With DD-RSH-CAM, we obtain for Y on Nb's site in ferroelectric LiNbO3 (R3c) (remark: this charge state isn't settled) a distance from the Y atom to its nearest neighbour, O (charge 0) of 2.14 Å and a displacement of the Y atom from the lattice site (charge 0) of 0.02 Å.

Calculations on Y on Mg's site in MgZnO2 (Pmc21) (an ordered alloy) with r2SCAN meta-GGA yield a distance from the Y atom to its nearest neighbour, O (charge +1) of 2.14 Å and a displacement of the Y atom from the lattice site (charge +1) of 0.09 Å.